DFT results

Calculations on Mg2Pa in #139 with DFT-r2SCAN yield a ρ of 6.58 g/cc, a cohesive energy per atom of 3.10 eV/atom and an electronic density of states at the Fermi level N(EF) of 1.174 per eV per atom.

Calculations on SiAsH6I in Cm with r2SCAN+D4 yield a ρ of 2.30 g/cc.